{"formula": "amorphous SiOC (9 at.% C, no H, modeled as Si42C10O64)", "case": "one CH4 molecule, energetically preferred site in one glass model, centered 3.34 Å from the nearest atom of the unperturbed network, closest approach H–O at 2.77 Å, guest at rest", "xc": "r2SCAN+rVV10", "remark": "the glass is a bond-switching model", "harmonic wavenumber of the guest with the glass held still (13th highest mode) [cm-1]": 70}
{"formula": "bare Cu(111) surface", "case": "reaction HfCl4 → HfCl3* + Cl* at a full inhibitor layer of 1,3-dimethylimidazol-2-ylidene (bound by IMe → C5H7N2* + ½ H2; 3.4 per nm²), less one molecule per cell,, supercell area 1.48 nm², p_gas = 10 Pa", "xc": "transition-state theory on r2SCAN+rVV10", "remark": "not checked against measurements; the inhibitors move aside, over an unknown barrier; with estimated vibrations", "Arrhenius activation energy of the reaction from the adsorbed state (250 °C) [eV]": 0.43, "log10 of the prefactor of the reaction from the adsorbed state in s⁻¹ (250 °C)": 13.1, "log10 of the rate constant of the reaction from the adsorbed state in s⁻¹ (250 °C)": 9.0, "log10 of the reverse rate constant in s⁻¹ (250 °C)": 8.1, "log10 of the forward rate per site in s⁻¹, ignoring the reverse reaction (250 °C)": 4.1}
{"formula": "Al2 cluster adsorbed on the bare theta-TaN(0001) surface with Ta termination", "case": "most stable structure located, not reacted with the substrate", "xc": "RPBE", "remark": "the same calculation in r2SCAN+rVV10 missed its lab check", "binding energy per atom against isolated adatoms (positive if bound) [eV]": 0.13, "energy to detach one atom as an isolated adatom [eV]": 0.26, "energy per atom relative to the bulk metal [eV]": -0.43, "binding energy per atom against free atoms (positive if bound) [eV]": 3.59}
{"formula": "an isolated pair of neutral Ni and Rb atoms", "case": "lowest electronic state found, the interaction energy over the bare nuclei's repulsion", "xc": "scalar-relativistic r2SCAN", "remark": "not checked against measurements", "screening function (1.2 Å apart)": 0.00321, "screening function (1.3 Å apart)": 0.00214, "screening function (1.4 Å apart)": 0.00139, "screening function (1.5 Å apart)": 0.000871, "screening function (1.6 Å apart)": 0.000526, "screening function (1.8 Å apart)": 0.000159}
{"formula": "bare Mo(110) surface", "case": "reaction [C5H7O2]* + Mo(NMe2)4 → NMe2* + [C5H7O2]Mo(NMe2)3* (Mo(NMe2)4 = tetrakis(dimethylamido)molybdenum) at a full inhibitor layer of acetylacetone (enol) (bound by Hacac → C5H7O2* + ½ H2; 3.3 per nm²), less one molecule per cell,, 1.54 nm² supercell", "xc": "r2SCAN+rVV10", "remark": "an unconfirmed saddle; the reference layer relaxed to a lower form", "reacting Mo-O distance at the transition state [Å]": 2.20, "reacting Mo-N distance at the transition state (shorter of two) [Å]": 2.55, "reacting Mo-N distance at the transition state (longer of two) [Å]": 2.71}
{"formula": "Si vacancy near the interface of SiO2 on Si(001) under 1.5% biaxial tension", "case": "7.6 Å into Si from interface 1, 4-fold Si-coordinated site", "xc": "TASK", "remark": "one site in one model; the same calculation in HSE06 missed its lab check", "effective correlation energy U (charge +1) [eV]": 0.50, "effective correlation energy U (charge 0) [eV]": 0.45}
{"formula": "α-cristobalite SiO2(101) with 4.9 single silanols per nm²", "case": "etch step (*O)2SiF2 + H2O(g) → (*O)SiF2(OH) + *OH (H2O breaking the Si-O back bond; once the site has reacted with 1 HF), 1.63 nm² cell", "xc": "r2SCAN+rVV10", "remark": "this method missed its lab check on barriers; a higher saddle may lie on the way", "activation barrier (from the adsorbed state) [eV]": 1.34, "transition-state energy (relative to the separated reactants) [eV]": 0.62, "reverse barrier [eV]": 0.86}
{"formula": "reaction of H2O with SiH2(OH)(SbH2) in water to give SiH2(OH)2 and SbH3", "case": "1 mol dm⁻³ in pure water, undissociated forms, no explicit solvent", "xc": "LC-ωPBE-D3(BJ)/SMD//B3LYP-D4", "remark": "checked against only a few measurements", "Gibbs energy of reaction at 25 °C [kJ/mol]": -77.3}
{"formula": "(110)-stacked superlattice of perovskite-structured SrTiO3 and SrZrO3", "case": "1 and 1 cation planes in turn, stress-free, space group P21, pseudocubic axes a ≤ b, single domain at 0 K and fixed strain", "xc": "DFT-PBEsol", "remark": "the same calculation in r2SCAN+rVV10 missed its lab check; the cell is polar, so this may be a frozen ferroelectric's response; omits the quantum motion that keeps real SrTiO3 non-polar", "lowest principal static permittivity": 27.4, "middle principal static permittivity": 48.1, "highest principal static permittivity": 64.5}
{"formula": "single Ta atom on free-standing monolayer 1H-MoS2 with one S of the top layer substituted by O", "xc": "rev-vdW-DF2 on r2SCAN+rVV10 geometries", "remark": "not checked against measurements; a lower state that displaces an atom of the sheet isn't counted", "barrier to pass through the sheet from its deepest site [eV]": 2.79}
{"formula": "amorphous indium gallium oxide with an atomic In:Ga ratio of 1:5", "case": "Ga atom (bonded to 4 O; 3.94 Å from the defect) at an O vacancy holding one H (charge +1; as H on metal; the missing O was bonded to 1 In and 3 Ga; nearest metals Ga at 2.0 Å, In at 2.3 Å, Ga at 2.4 Å, Ga at 2.9 Å and In at 3.6 Å)", "xc": "LAK on r2SCAN geometries", "remark": "such values missed their lab check; a learned potential made the glass", "quadrupole coupling C_Q of ⁷¹Ga [MHz]": 24.5}
{"formula": "the gas-phase ligand exchange SiCl4 + AlI3 → SiCl3I + AlClI2", "xc": "PBE0-D3(BJ)//ωB97X-D3(BJ)", "remark": "not checked against measurements", "reaction enthalpy at 298 K [kJ/mol]": 10.1}
{"formula": "the gas-phase dissociative electron attachment e⁻ + MoH5 → MoH4 + H⁻", "xc": "PBE0-D3(BJ)//ωB97X-D3(BJ)", "remark": "not checked against measurements", "thermochemical threshold energy at 0 K [eV]": 1.45}
{"formula": "the reaction SiHCl2* → SiHCl* + Cl* on Si-terminated NbSi2(10-12)", "xc": "rev-vdW-DF2", "remark": "this method missed its lab check", "activation barrier from the adsorbed reactant [eV]": 0.09}
{"formula": "the aqueous cleavage of the Si-N bond of Si(CH3)(OH)2-NHSiH3 (a cluster model of SiCN) by HF2⁻", "case": "3 further explicit waters, etchant at 1 mol/L, associative path", "xc": "ωB97M-V/SMD//B3LYP-D4", "remark": "this method missed its lab check; in ωB97M-V/SMD it lies below a neighboring minimum, so is no barrier from that side", "Gibbs energy of the second transition state relative to the separated reactants (Si-N breaks, 25 °C) [kJ/mol]": 9.4}
{"formula": "Y vacancy on Al-terminated D019 Al3Y(10-11)", "case": "bulk-truncated surface, most stable termination", "xc": "DFT-PBEsol", "remark": "the same calculation in r2SCAN missed its lab check on pure metals' adatoms; its lowest form is Al vacancy plus Al on Y's site; a lower path may exist; this ideal face wouldn't be stable in equilibrium", "migration barrier (across [010]) [eV]": 3.88, "activation energy of diffusion, formation plus migration (across [010], stoichiometric crystal at 300 °C) [eV]": 4.42, "migration barrier counted from the lowest metastable state on its path (across [010]) [eV]": 3.45}
{"formula": "cubic diamond (C)", "case": "substitutional Al complexed with a C vacancy, most stable configuration of each charge state", "xc": "DD-r2SCAN", "lowest principal value of the elastic dipole (positive if it expands the crystal) (charge -2, Fermi level at the valence band top) [eV]": -12.8, "middle principal value of the elastic dipole (positive if it expands the crystal) (charge -2, Fermi level at the valence band top) [eV]": 24.7, "highest principal value of the elastic dipole (positive if it expands the crystal) (charge -2, Fermi level at the valence band top) [eV]": 31.9}
{"formula": "amorphous InGaZnO4 of low density (5.24 g/cm³)", "case": "Zn atom (bonded to 5 O; 3.58 Å from the defect) at an O vacancy (charge 0; the missing O was bonded to 1 In, 1 Ga and 2 Zn; nearest metals Ga at 1.5 Å, In at 1.9 Å, Zn at 2.4 Å, Zn at 2.5 Å and Zn at 3.6 Å)", "xc": "LAK on r2SCAN geometries", "remark": "such values missed their lab check; a learned potential made the glass; the sign means little, as η is near 1", "quadrupole coupling C_Q of ⁶⁷Zn [MHz]": -22.5}
{"formula": "gas-phase dissociative ionization e⁻ + nHexNH2 → CH3CH2CH2CH2CH2CH2⁺ (rearranged) + NH2 + 2 e⁻", "case": "parent molecule: hexylamine", "xc": "PBE0-D3(BJ)//ωB97X-D3(BJ)", "thermochemical threshold energy at 0 K [eV]": 10.33}
{"formula": "Rh(CH2CHCH2)(CO)2 + N2H4 → Rh(NH2NH)(CO)2 + CH3CHCH2 (gas-phase protonolysis)", "xc": "ωB97X-D3(BJ)", "Rh-C distance (reacting bond in the first reactant) [Å]": 2.17, "Rh-C Mayer bond order (reacting bond in the first reactant)": 1.51, "Hirshfeld charge on the Rh in the first reactant [e]": 0.16, "H-N distance (reacting bond in the second reactant) [Å]": 1.02, "H-N Mayer bond order (reacting bond in the second reactant)": 0.99}
{"formula": "one N atom replacing one O atom in amorphous In-Ga-Zn oxide (In:Ga:Zn atomic ratio 1:4:1)", "case": "O site with O–Ga bonds of 1.81, 1.93 and 1.94 Å before defect formation, εF at the CBM, μ = ½E(N2) and ½E(O2)", "xc": "DFT-HSE06", "remark": "a learned potential made the glass; not checked against measurements, and a related check on crystals missed; one site in one model; includes a lasting rearrangement of the glass", "formation energy (charge -1) [eV]": 2.95}
{"formula": "electron-impact ion-pair formation from gas-phase ZnCl(OH) yielding ZnCl⁺ and OH⁻", "xc": "PBE0-D3(BJ)//ωB97X-D3(BJ)", "remark": "not checked against measurements", "thermochemical threshold energy at 0 K [eV]": 11.36}
{"formula": "formation of cyclo[CH2CH2CH2CHCH2CH2CHCH]* and H* from cyclo[CH2CH2CH2CH2CH2CH2CHCH]* on the Ir(111) facet", "xc": "rev-vdW-DF2", "remark": "this method missed its lab check", "activation barrier from the adsorbed reactant [eV]": 0.84, "energy of the transition state relative to the gas-phase reactant [eV]": -0.82}
{"formula": "Zr2InN", "sg": "P63/mmc", "case": "r2SCAN structure", "xc": "r2SCAN + Boltzmann transport with a constant mean free path", "remark": "this method missed its lab check", "apparent carrier density from the size of the mean Hall coefficient at 295 K [×10²² cm⁻³]": 1.86, "Hall mobility at 295 K per nm of mean free path [cm²/(V s)]": 1.87}